Task: estimate the r2SCAN+rVV10 result for HfO2:C in the monoclinic P21/c phase, C on 1.56% of the anion sublattice, compensating V_O on 1.56% of sites (Hf32CO62 cell at its equilibrium lattice parameters) (remark: not checked against measurements).
Answer: isotropic aggregate bulk modulus, (K_V + K_R)/2 209 GPa and VRH shear modulus 102 GPa

Task: estimate the harmonic transition-state theory on r2SCAN+rVV10//rev-vdW-DF2 result for the dissociation of adsorbed Mo(CH2CHCH2)4 into adsorbed Mo(CH2CHCH2)3(CH2CHCH) and H on H-precovered Mo(110) (11.4 H atoms per nm²) (lateral cell area: 1.75 nm²) (remark: the same calculation in rev-vdW-DF2 missed its lab check on clean surfaces' barriers; any barrier to entering the layer is left out; may be too fast, as any rise to the separated fragments isn't counted).
Answer: log10 of the reactive sticking probability at 300 °C, assuming no blocking by the layer 0.0

Task: estimate the r2SCAN on r2SCAN+rVV10 geometries result for the reaction Si-O + H2S → Si-SH + H-O of one molecule with one Si-O bond in hydrogen-free silicon oxycarbide glass with 9 atomic percent carbon (simulated as Si42C10O64) (lowest value found among bonds of this type) (remark: the same calculation in r2SCAN+rVV10 missed its lab check on reaction energies; the glass is a bond-switching model).
Answer: ΔE_r with respect to the isolated gas molecule and the empty glass host (exothermic if < 0) -0.63 eV

Q: What does r2SCAN+rVV10 give for the reaction SnH3* → SnH2* + H* (decomposition of an adsorbed fragment; the group's H moves to a surface Ge atom that is bonded to its site, and its Sn atom bonds to a surface Ge atom that is bonded to its site) at neighbouring atoms of two dimers in one row (Ge-SnH3 and Ge-H) on otherwise adsorbate-free Ge(001)-(2×1) (lateral cell area of 2.56 nm²) (remark: not checked against measurements)?
A: The ΔE_rxn, product at the best site found is -0.68 eV.

Task: estimate the GGA-PBEsol result for the band of the skeletal bend at CH bonded to two C and O (mixed with the skeletal bend at Hf bonded to five O; the lower in wavenumber of 2 such; one mode per cell) at the reacting site after the step O-H* + Hf(OiPr)4 → O-Hf(OiPr)3* + iPrOH on hydroxylated α-cristobalite SiO2(101) (single silanols, 4.9 OH/nm²) (A_cell = 1.6 nm²) (remark: not checked against measurements; another conformer than in r2SCAN+rVV10; the product may have lower forms; rough, from few k-points).
Answer: total in-plane IR intensity per cell (both components added) 8.6 km/mol

Task: estimate the rev-vdW-DF2 result for an ordered monolayer of the sulfonic acid C18H38O3S (R-SO3H → RSO3* + ½ H2, R = octadecyl) on unmodified gold (111) (3.92 molecules/nm², 2 per cell) (remark: not checked against measurements; without the herringbone reconstruction).
Answer: ΔE_rxn per molecule (vs uncoated surface + gas, negative if favourable) -1.51 eV, areal reaction energy ΔE/A (uncoated surface and gas as reference, ΔE < 0 favorable) -5.9 eV/nm² and bare-surface work function Φ_0 5.49 eV

Q: What does RPBE//r2SCAN+rVV10 give for the reaction H(g) → H(surface) on initially bare Rh(100), after adsorbing 7.0 H per nm² (1.15 nm² cell) (remark: r2SCAN+rVV10 missed its lab check)?
A: The mean reaction energy between zero coverage and this coverage is -2.64 eV.

Q: What does rev-vdW-DF2 give for the band of the O-H stretch of OH bonded to two Hf (the lower in wavenumber of 2 such; one mode per cell) at the reacting site after the step O-H* + O-MoO2Cl* → (O)2MoO2* + HCl (earlier: MoO2Cl2 binds at O-H and loses Cl as HCl) on hydroxylated (001)-oriented monoclinic HfO2 surface with 7.6 × 10¹⁴ bridging OH/cm² (A_cell = 1.1 nm²) (remark: such values missed their lab check in r2SCAN+rVV10; the product may have lower forms)?
A: The harmonic frequency is 3684 cm⁻¹.

Task: estimate the r2SCAN+rVV10 result for a Ta atom (in C8H24N4Ta; bonded to 4 N, and to O of the surface) of the adsorbed product of the step O-H* + Ta(NMe2)5 → O-Ta(NMe2)4* + HNMe2 on hydroxylated wurtzite ZnO(10-10), with 3.0 terminal OH, 3.0 bridging OH and 3.0 H2O per nm² (coverage 0.75 per nm²) (remark: the product may have lower forms).
Answer: minimum bond distance r_min(Ta–N) 2.02 Å, largest bonded Ta–N distance 2.12 Å, tantalum–oxygen bond distance to the surface 1.84 Å and height above the topmost non-hydrogen atom of the adsorbate-free surface 1.9 Å

Task: estimate the r2SCAN+rVV10//rev-vdW-DF2 result for the elementary step Si3H8(ads) → SiH3SiH2SiH2(ads) + H(ads) on NiSi(111) terminated by both Ni and Si, at a 1-dimethylamino-2-propoxide precoverage of 1.9 nm⁻² (1.54 nm² cell, dmap: 1-dimethylamino-2-propoxide) (remark: the same calculation in rev-vdW-DF2 missed its lab check on clean surfaces' barriers; the layer has a lower arrangement that the search missed; getting through the layer probably has a higher barrier; no saddle, as the path falls straight to the products; the top lies below the separated reactants or products).
Answer: peak energy of the proposed reaction pathway with respect to the gaseous reactant -0.60 eV

Task: estimate the PBEsol ΔSCF on r2SCAN+rVV10 geometries result for an S atom (bonded to 3 Co of the surface) of reacted COS (split into CO (on Co) and S (on Co)) on bare Co(0001) (coverage 1.19 per nm²) (remark: its lab check passed, but had no case like this; other products may be lower).
Answer: S 2p3/2 core-level binding energy relative to E_F (calibrated against one experimental peak) 161.14 eV

Task: estimate the optB88-vdW on rev-vdW-DF2 geometries result for an ordered monolayer of the sulfonic acid C8H18O3S (R-SO3H → RSO3* + H*, R = octyl, H* on a surface anion) on adsorbate-free MgO(100) (3.79 molecules/nm², 1 per cell) (remark: not checked against measurements).
Answer: ΔE_rxn per molecule (vs uncoated surface + gas, negative if favourable) -2.72 eV

Task: estimate the optB88-vdW//rev-vdW-DF2 result for the reaction Ru(cymene)(chd)* → Ru(cymene)* + chd* on Ru(0001) precovered with 7.5 O per nm² (1.59 nm² cell, chd: 1,3-cyclohexadiene, cymene: p-cymene) (remark: the same calculation in rev-vdW-DF2 missed its lab check on clean surfaces' barriers; includes a transfer of charge that depends on the cell, and is probably overstated; the path may rise further; only an estimate, as no saddle converged).
Answer: E_a from the adsorbed reactant 0.88 eV

Task: estimate the r²SCAN result for Fe on the Ti site in rutile titanium dioxide (No. 136) (N↑ − N↓ equivalent to 4 μB at q = 0 and 5 μB at q = -1) (remark: depends on the cell's size; the host also self-traps holes; such energies were too low in their lab check).
Answer: vertical optical ionization energy, hole to the valence band, initial charge state 0 1.73 eV

Task: estimate the r2SCAN ΔSCF on r2SCAN+rVV10 geometries result for a surface O atom (bonded to H and Ga, and to Si of the adsorbate; donating an H bond to Cl; 0.2 Å below the adsorbate-free surface's top heavy atom) beside reacted SiMe3Cl (split into C3H9Si (on O) and Cl (on Ga)) on (010)-oriented β-Ga2O3 with a hydroxylated surface (terminal OH: 5.8 × 10¹⁴ cm⁻², bridging OH: 5.8 × 10¹⁴ cm⁻²) (adsorbate coverage of 0.73 per nm²) (remark: its lab check passed, but had no case like this; other products may be lower).
Answer: E_B(O 1s) (adsorbate-free surface E_vac = 0, calibrated to one experimental line) 538.20 eV, O 1s BE shift from the substrate signal 2.46 eV, O 1s CLS in the initial-state approximation, relative to the substrate peak 1.51 eV and O 1s final-state shift vs. the substrate line 0.95 eV

Q: What does DLPNO-CCSD(T)/CBS//B3LYP-D4 plus ωB97M-V/SMD solvation give for the reaction S(O)2(OH)(OOH) + GeH(OH)(SiH3)2 → H2SO4 + GeH(OH)(SiH3)(OSiH3) in aqueous solution (1 M in pure H2O, no dissociation, no explicit solvent waters) (remark: checked against only a few measurements)?
A: The Gibbs free energy change for the reaction at 25 °C is -474.1 kJ mol⁻¹.

Task: estimate the r2SCAN ΔSCF on r2SCAN+rVV10 geometries result for a C atom (in C6H18N3Ti; bonded to 3 H and N; one of 6 alike) of the adsorbed product of the step Ti(NMe2)4 → Ti(NMe2)3* + NMe2* on Cu(111) (clean surface) (adsorbate coverage of 1.14 per nm²) (remark: not checked against measurements; the product may have lower forms).
Answer: core-level C 1s binding-energy shift (relative to C bonded to 3 H and N in gaseous Ti(NMe2)4, a mean over 8 such atoms, after adding the adsorbate-free surface's work function) -0.44 eV, initial-state part of the C 1s shift (relative to C bonded to 3 H and N in gaseous Ti(NMe2)4, a mean over 8 such atoms, after adding the adsorbate-free surface's work function) 1.56 eV and final-state (screening) part of the C 1s shift (relative to C bonded to 3 H and N in gaseous Ti(NMe2)4, a mean over 8 such atoms, after adding the adsorbate-free surface's work function) -2.00 eV

Q: What does r2SCAN + T-matrix and Boltzmann transport give for F on the C site in 3C-silicon carbide (net charge +2, 1 unpaired e⁻, 1E20 defects/cc, temperature 300 K, relaxation-time approx., free-carrier scattering omitted) (remark: this method missed its lab check on dopants that give free carriers; the defect's scattering is probably a little low; leaves out scattering by the defect's spin or reorientation; may not be converged in the phonon mesh; rough, as an atom is too loosely held to be harmonic)?
A: The 50% accumulation frequency of the lattice thermal conductivity is 4.7 THz and the phonon mean free path (MFP) at which cumulative κ reaches 50% of the total is 210 nm.

Task: estimate the r²SCAN result for an O atom (bonded to 3 In and 1 Zn; 2.78 Å from the defect) (the higher in shift of 2 such) at an O vacancy (charge 0; the missing O was bonded to 3 In; nearest metals In at 1.5 Å, In at 1.9 Å, In at 2.7 Å, In at 2.8 Å and Zn at 2.9 Å) in indium zinc oxide (amorphous, 5 In per 1 Zn) (remark: not checked against measurements; a learned potential made the glass; with the core hole its sign may differ).
Answer: initial-state O 1s core-level shift (CLS) from the mean O binding energy in the defect-free film 0.29 eV and initial-state O 1s core-level shift (CLS) from the same atom's binding energy in the pristine structure 0.26 eV

Task: estimate the r2SCAN on HSE06 geometries result for a pair made of an Al vacancy and Si on the Al site in wurtzite aluminum nitride (charge -1, spin 1/2, about C1 symmetry, nucleus: Si with 4 N at 1.68 to 1.81 Å, part of the defect, 5.02 Å from the atom with the most spin).
Answer: ∫(ρ↑ − ρ↓) dV over the atom's Voronoi cell 0.000 electrons

Task: estimate the PBEsol ΔSCF on HSE06 geometries result for a C atom (bonded to 3 Si at 1.79 to 1.81 Å; 2.8 Å from the defect's centre; 0.8 Å into the 4H-SiC from the interface) at C on Si's site (charge -1; spin moment 1 μB; 2.3 Å into the 4H-SiC from the interface) in a stack of 4H-SiC(1-100)/SiO2 interface structure (remark: atoms' shifts narrowly missed their lab check; one small model of the interface; the mean of any spin-split line).
Answer: C 1s XPS chemical shift from the mean binding energy in the defect-free 4H-SiC interior -2.00 eV

Q: What does r²SCAN give for interstitial Cr in zinc-blende GaAs (F-43m) (in the lowest form on its migration path) (remark: this method missed its lab check)?
A: The isotropic elastic dipole in charge state +1 with the Fermi level at the VBM (positive for lattice expansion) is 6.3 eV.

Task: estimate the r2SCAN+rVV10//rev-vdW-DF2 result for the reaction CH3C(CH3)NCCH3* → CH3C(CH3)N* + CH3C* on Al-terminated NiAl(100) (remark: the same calculation in rev-vdW-DF2 missed its lab check; a structure isn't fully relaxed).
Answer: E_a from the adsorbed reactant 0.55 eV

Q: What does r2SCAN+rVV10 + harmonic transition-state theory on rescaled rev-vdW-DF2 geometries and vibrations give for inward diffusion of O at the Si/Ti-terminated Ti5Si3(0001) surface (the most weakly bound atom of an adsorbed layer of 10.4 O atoms/nm² (5 per cell), with the others left on the surface, from its most stable site up to 2.15 Å deep to that 2.15 to 4.3 Å deep) (remark: not checked against measurements; the slab may have a lower magnetic state)?
A: The lg(k/s⁻¹) at 200 °C is -13.3, the lg(k/s⁻¹) at 300 °C is -8.7 and the lg(k/s⁻¹) at 400 °C is -5.5.

Q: What does PBEsol + Kubo-Greenwood give for Ag randomly substituted for Co in cobalt disilicide (No. 225) (36% of Co sites, equivalent to 12.1 per 100 total lattice sites, no thermal vibrations, isotropic average)?
A: The ρ_0 is 41.0 μΩ·cm and the ρ_res/c (c = defect concentration) is 3.4 μΩ cm per % of sites.

Q: What does r2SCAN on HSE06 geometries give for a pair made of Fe on the Ga site and As on the N site in wurtzite gallium nitride (No. 186) (charge state 0, total spin 5/2, approximate point group C3v)?
A: The total net spin on arsenic atoms is 0.19 electrons, the total net spin on iron atoms is 3.85 electrons, the total net spin on gallium atoms is 0.18 electrons and the total net spin on nitrogen atoms is 0.77 electrons.

Task: estimate the optB88-vdW//rev-vdW-DF2 result for AlClI* → AlCl* + I*, Al/Cu-terminated θ-CuAl2(101) (remark: this method puts whole depositions too far uphill).
Answer: reaction energy at infinite separation of the adsorbed species -0.12 eV

Task: estimate the RPBE//rev-vdW-DF2 result for the reaction HCOOH* → HCO* + OH* on Ir(211) precovered with 1.6 acac per nm² (1.82 nm² cell, acac: acetylacetonate) (remark: the layer rearranges into a lower form than its reference; the layer has a lower arrangement that the search missed; counts from the reactant's rearranged layer; the top may be too high, as its layer is in a higher form than the reactant's; the search may have missed a lower arrangement of the layer).
Answer: E_a from the adsorbed reactant 0.83 eV

Q: What does r2SCAN+rVV10 give for the reaction W-O + H2O → W-OH + H-O of one molecule with one W-O bond in amorphous phase of WO3 (once reacted, at one 1.84-Å bond, selected as giving a low product energy, whose attacked W carries 4 O and whose leaving O carries 2 W set at 122° to the bond) (remark: a learned potential made the glass; its cells are open ones, with large voids)?
A: The distance between the attacked W and the leaving O is 3.69 Å, the separation between the W under attack and the incoming molecule's O is 1.79 Å, the d(O_molecule–H_transferred) is 4.08 Å and the leaving O–transferred H separation is 0.98 Å.

Q: What does r²SCAN give for Y on the W site in tungsten carbide (No. 187) (chemical potentials bounded by the elemental phases or spontaneous vacancy formation, competing compounds not considered) (remark: not checked against measurements; may not be converged with the cell's size)?
A: The solution energy of Y under W-rich conditions, relative to bulk Y is 4.08 eV and the solution energy of Y under C-rich conditions, relative to bulk Y is 3.62 eV.

Q: What does HSE give for interstitial H near the interface of Al2O3 on cation-terminated In0.5Ga0.5As(001) (4.3 Å into the In0.5Ga0.5As from interface 1, the upper cation-terminated (001) face of In0.5Ga0.5As against Al2O3, bonded to 1 As at charge +1, bonded to 1 Ga at charge -1) (remark: one site in one model; its depth differs with its charge)?
A: The total spin magnetization in charge state +1 is 0.00 Bohr magnetons, the shortest bond distance from the H atom, to a neighbouring As, charge state +1 is 1.537 Å and the Q(H) from IAO analysis, charge state +1 is -0.03 e.

Q: What does r2SCAN+rVV10 give for a neutral S atom on Ge's site in hydrogen-passivated germanium (111) surface (lateral cell area of 1.25 nm²) (remark: this method missed its lab check; includes a rearrangement of the surface; the dopant has lost some of that site's bonds)?
A: The segregation energy E(L1) − E(L8) is -0.68 eV.